Computed values

Q: What does r2SCAN+rVV10 give for Cs₄TlBr₅ (cesium thallium bromide) (I4)?
A: The elastic stiffness constant C16 is -7.0 GPa.

Q: What does r²SCAN give for the Ni-Pt-Al compound Ni₁₄PtAl (Amm2)?
A: The NN Ni–Ni separation is 2.44 angstrom and the minimum Pt–Al interatomic distance is 2.49 angstrom.

Q: What does HSE06 give for Cs2KCuF6 (Fm-3m)?
A: The calculated min. direct gap is 4.32 eV.

Q: What does r2SCAN+rVV10 give for Bi₂Sb₂Te₃ (R3̄m)?
A: The average Bader volume of Bi is 35.3 Å^3, the average Bader volume of Sb is 26.5 Å^3 and the average Bader volume of Te is 36.7 Å^3.

Task: estimate the r²SCAN result for Li₂MnZr₆Cl₁₅ (lithium manganese zirconium chloride) (I4/mmm).
Answer: average Bader volume of Li 3.8 Å^3, average Bader volume of Mn 20.3 Å^3, average Bader volume of Zr 13.9 Å^3 and average Bader volume of Cl 29.9 Å^3

Task: estimate the r²SCAN result for the Zr-Co-Cu compound Zr₄CoCu₃ (Pmm2) (remark: elastically unstable).
Answer: density ρ 7.39 g/cm^3

Q: What does r²SCAN give for the Hf-Co-Zn compound HfCoZn₂ (Pmmn)?
A: The calculated bandgap energy is 0.00 eV.

Task: estimate the r2SCAN+U result for FrVMo₂O₈ (francium vanadium molybdenum oxide) (P3̄m1).
Answer: volume per atom 19.6 Å³/atom

Task: estimate the r2SCAN+rVV10 shifted to the HSE06 gap result for GeSe₂ (Ibam).
Answer: refractive index n along [100] at λ = 589 nm 2.54, refractive index at 589 nm for light polarized along b 2.54 and index of refraction along c at a wavelength of 589 nm 2.89
Experiment gives GeSe2 (phase not stated) a refractive index of 3.32 (at 589 nm, greatest principal value).

Task: estimate the r²SCAN result for the Fe-Pt-Au compound FePt₄Au (P4/mmm).
Answer: average Bader volume of Fe 9.7 Å^3, average Bader volume of Pt 16.4 Å^3 and average Bader volume of Au 16.0 Å^3

Task: estimate the r2SCAN shifted to the HSE06 gap result for CsB5O8 (P21/c).
Answer: refractive index at 589 nm for light polarized along b 1.54, refractive index at 589 nm for light polarized nearly perpendicular to the ab plane 1.56 and RI at 589 nm (vibration direction 5° from a) 1.60

Task: estimate the r²SCAN result for La3Au2In (P4/mmm).
Answer: average Bader volume of La 23.9 Å^3, average Bader volume of Au 31.2 Å^3 and average Bader volume of In 34.9 Å^3

Q: What does r²SCAN give for Pb₈CdB₆O₁₈ (R3̄)?
A: The hole effective mass mh* in the (001) plane is 6.0 mₑ and the c-axis hole effective mass is 4.7 mₑ.

Task: estimate the r²SCAN result for Sc₃AuC₂ (scandium gold carbide) (P6₃/mmc).
Answer: minimum Sc–C interatomic distance 2.21 angstrom and minimum Sc–Au interatomic distance 2.98 angstrom

Q: What does r2SCAN+rVV10 give for AgUBr5 (C2/c)?
A: The average Bader volume of Ag is 22.8 Å^3, the average Bader volume of U is 20.4 Å^3 and the average Bader volume of Br is 36.4 Å^3.

Q: What does r2SCAN+rVV10 give for LiCeEuSe3 (Cmcm)?
A: The average electron effective mass is 1.00 mₑ.

Task: estimate the r2SCAN+U+rVV10 result for Cs2CuHgCl6 (I4/mmm).
Answer: average Bader volume of Cs 36.6 Å^3, average Bader volume of Cu 11.1 Å^3, average Bader volume of Hg 20.3 Å^3 and average Bader volume of Cl 29.1 Å^3

Q: What does r²SCAN give for Y2ScIn2 (P4/mbm)?
A: The L* (CIELAB colour) is 71, the a* is 2, the colour coordinate b* is 3 and the CIE 1976 a,b chroma is 4.

Task: estimate the r²SCAN result for the Y-Ti-Pt-In compound Y₂TiPt₂In₃ (Amm2).
Answer: minimum Ti–Pt interatomic distance 2.69 angstrom, minimum Pt–In interatomic distance 2.86 angstrom and minimum Y–Pt interatomic distance 2.94 angstrom

Q: What does r²SCAN give for Na₂RhCuH₆ (sodium rhodium copper hydride) (P3̄m1)?
A: The average Bader volume of Na is 10.0 Å^3, the average Bader volume of Rh is 17.5 Å^3, the average Bader volume of Cu is 17.5 Å^3 and the average Bader volume of H is 9.4 Å^3.

Q: What does r²SCAN give for Cs₃SrPu₂O₉ (cesium strontium plutonium oxide) (Cm)?
A: The volume per atom is 17.9 Å³/atom.

Q: What does r²SCAN give for the Ca-Mg-Ag compound Ca₃MgAg₄ (P4/mmm)?
A: The L* (CIELAB colour) is 91, the a* is -1, the colour coordinate b* is 5 and the CIE 1976 a,b chroma is 5.

Task: estimate the r2SCAN+rVV10 result for Sn₂TeSe (R3m).
Answer: per-atom electron population of the occupied Sn(5s) states 1.9, occupied Sn 5s band centre relative to EF -6.62 eV, per-atom electron population of the occupied Sn(5p) states 1.9, per-atom electron population of the occupied Te(5s) states 1.8, occupied Te 5s band centre relative to EF -11.64 eV and per-atom electron population of the occupied Te(5p) states 4.3

Q: What does r²SCAN give for recoil-free γ-ray resonance absorption by iridium-193 in Li-Zr-Ir compound LiZr₃Ir₄ (I4/mmm)?
A: The Ir Mössbauer shift δ (w.r.t. Ir metal) is 1.26 mm/s.

Task: estimate the r²SCAN result for recoil-free γ-ray resonance absorption by antimony-121 in SnSc₄SbN (Cmcm).
Answer: Sb Mössbauer isomer shift with respect to InSb 1.78 mm/s, nuclear quadrupole coupling constant of antimony 1.51 mm/s, antimony electric field gradient (Vzz) -3.43 ×10²¹ V/m² and ηQ(Sb) 0.06

Task: estimate the r²SCAN result for ZnTiNb₂O₈ (zinc titanium niobium oxide) (P2).
Answer: E_above_hull 23 meV atom⁻¹, atomisation energy per atom 6.28 eV atom⁻¹ and density ρ 5.35 g/cm^3

Task: estimate the r²SCAN result for recoil-free γ-ray resonance absorption by iridium-193 in MgPdIr₂O₆ (magnesium palladium iridium oxide) (Cmmm).
Answer: Ir Mössbauer shift δ (w.r.t. Ir metal) -0.87 mm/s

Task: estimate the r²SCAN result for HfMnP (hafnium manganese phosphide) (Pnma).
Answer: modulus of the Hf atomic spin moment with SO coupling 0.15 μ_B, modulus of the Mn atomic spin moment with SO coupling 2.35 μ_B and net spin moment μS from a spin-orbit calculation 2.07 μB per formula unit

Q: What does r²SCAN give for Sr2Mg12In7 (P-3)?
A: The volume per atom is 25.9 Å³/atom.

Task: estimate the r²SCAN result for Mg₂Ir₃Si (magnesium iridium silicide) (Cmmm).
Answer: average Mg Bader charge 1.62 e, average Ir Bader charge -1.51 e and average Si Bader charge 1.28 e

Task: estimate the r²SCAN result for Hf₃Ni₇P₄ (hafnium nickel phosphide) (C2/m).
Answer: L* (CIELAB colour) 75, a* 0.00, colour coordinate b* 3 and CIE 1976 a,b chroma 3

Task: estimate the r²SCAN result for the La-Ni-Zn compound LaNiZn₁₁ (C2/m).
Answer: worst-axis ρ0λ 17.3 ×10⁻¹⁶ Ω m²